At the PBEsol level, ThPb3 (space group Pm-3m) shows a logarithmic mean energy of the phonons that couple, with spin-orbit coupling of 6.9 meV, a London penetration depth without defects, with spin-orbit coupling of 58 nm, a coherence length without defects, with spin-orbit coupling of 122 nm, a spread of the superconducting gap over the Fermi surface, with spin-orbit coupling of 24 % and a product of λ and the phonons' mean square energy, with spin-orbit coupling of 51 meV².